DFT results

Compound & Case & Theory & Remark & Result \\
\hline
aqueous-phase Si–O bond scission in the SiO2 cluster model Si(OSiH3)2(OH)-OSiH3 by HO2⁻ without O–O cleavage in the anion & 3 further explicit waters, etchant at 1 mol/L, associative path & ωB97M-V/C-PCM//B3LYP-D4 & this method missed its lab check; the change with temperature is unreliable & log10 of the per-bond transition state theory rate in s⁻¹ at 80 °C in 1 M etchant 3.5 \\
Mn solute at the fcc Rh Σ7 (321)[-111] STGB & substituting for Rh, 1.23 solute atoms per nm² & PBEsol + Landauer transport & the same calculation in r2SCAN missed its lab check on pure metals' clean boundaries; what a magnetic solute adds depends strongly on the functional; may not be converged & solute-induced increase in specific grain boundary resistance 0.030 fΩ m²; RA 0.536 fΩ m²; electron reflection coefficient R (mean) 55.2 %; specific Landauer conductance (per unit area) 1.029 ×10¹⁵ S/m² \\